crystal & space group & system & theory & remark & result \\
\hline
K$_3$MoO$_5$ & #156 & - & r2SCAN+U & - & calculated least direct gap 2.03 eV \\
Li$_2$ZnMo$_2$O$_8$ & #146 & - & DFT-r2SCAN & - & energy of formation -2.1 eV/atom \\
Bi3Fe5O12 & Ia-3d & - & DFT-r2SCAN & - & bulk modulus 134 GPa \\
AgVTeO$_6$ & #163 & - & DFT-r2SCAN & - & volume 13 Å³/atom \\
HfMoO$_4$ & #14 & - & DFT-r2SCAN & - & energy of formation -2.9 eV/atom \\
K4MgI6 & R-3c & - & r2SCAN+rVV10 & - & net moment 0.0 μB/atom \\
Th7Ge2S6 & Fm-3m & - & DFT-r2SCAN & - & bulk modulus 93 GPa \\
SrHfSiO$_5$ & #15 & - & r2SCAN+rVV10 & - & shear modulus 49 GPa; Young's modulus 130 GPa \\
SrCaSiO4 & P21/c & (10-1) surface & DFT-r2SCAN & - & surface energy 0.9 J/m2 \\
CaYSbTe & #123 & (110) facet & r2SCAN+rVV10 & - & surface energy 0.6 J/m2 \\
Ti$_3$SnN$_2$ & #194 & (10$\bar{1}$0) facet & DFT-r2SCAN & - & surface energy 1.4 J/m2 \\
Ag$_2$Au$_3$Sc$_5$O$_{10}$ & #12 & N-for-O substitution & r2SCAN, against HSE06's band edges & - & defect's deepest level, from the nearer band edge 0.68 eV; dopant acceptor level above the valence-band top 0.68 eV \\
Ba$_7$CuIr$_8$F$_{48}$ & #1 & - & DFT-r2SCAN & the magnetic order is undecided & largest atomic moment 0.64 μB; magnetisation 0.11 T; lead of parallel spins over the best other order 0.0 meV per magnetic atom \\
Pd$_{19}$Tl$_5$ & #25 & - & DFT-r2SCAN & - & calculated band gap 0.0 eV \\
BaBeGeO4 & P31c & (10-10) surface & DFT-r2SCAN & - & surface energy 0.9 J/m2 \\
Hf$_9$C$_6$As$_4$ & #164 & - & DFT-r2SCAN & - & energy of formation -1.0 eV/atom \\
ZrIr & Cmcm & (010) surface & DFT-r2SCAN & - & work function 3.8 eV \\
Y$_2$Au & #62 & - & DFT-r2SCAN & - & net moment 0.0 μB/atom \\
SiTeS & #14 & - & DD-RSH-CAM with spin-orbit coupling & - & calculated band gap 3.1 eV \\
TiW$_2$Ga$_2$B$_4$ & #71 & - & DFT-r2SCAN & - & volume 11 Å³/atom \\
Sc$_5$ON$_4$ & #87 & - & DFT-r2SCAN & - & shear modulus 162 GPa; Young's modulus 387 GPa \\
CsCu$_2$NbSe$_2$S$_2$ & #40 & - & r2SCAN+rVV10 & - & volume 26 Å³/atom \\
Pd2Zn3 & P4/mbm & - & a learned potential, on a structure that the potential relaxed and DFT didn't & - & volume by a learned potential, on a structure that it relaxed and DFT didn't 15.03 Å³ per atom; formation energy by a learned potential, on a structure that it relaxed and DFT didn't -0.441 eV per atom; energy above rivals by a learned potential, on a structure that it relaxed and DFT didn't 120 meV per atom \\
Ir$_3$Si$_2$ & #164 & neutral Ir-site vacancy & DFT-r2SCAN & - & change of the net moment by a vacancy 0.00 μB \\
KFe$_{12}$Sn$_3$Sb$_3$ & #189 & - & DFT-r2SCAN & - & energy of formation 0.0 eV/atom \\
Pd$_4$Ag$_3$Hg & #63 & - & DFT-r2SCAN & - & volume 16 Å³/atom \\
Sr$_{29}$Ac$_2$O$_{32}$ & #12 & - & DFT-r2SCAN & - & volume 18 Å³/atom \\
BeGeN$_2$ & #26 & - & DFT-HSE06 & - & energy of formation -0.7 eV/atom \\
Y$_3$Ir$_3$Sn & #63 & - & DFT-r2SCAN & - & shear modulus 33 GPa; Young's modulus 90 GPa \\
Tl$_5$Cu$_4$Sc$_{10}$S$_{20}$ & #63 & (021) facet & r2SCAN+rVV10 & - & surface energy 0.7 J/m2 \\
Nb6PdAu & Pm-3 & (211) surface & DFT-r2SCAN & - & surface energy 2.3 J/m2 \\
Li$_2$ZrO$_3$ & #12 & O-site vacancy & r2SCAN, against HSE06's band edges & - & O vacancy's donor level below the conduction-band bottom 1.15 eV; defect's deepest level, from the nearer band edge 2.01 eV; defect's acceptor level, above the valence-band top 5.32 eV \\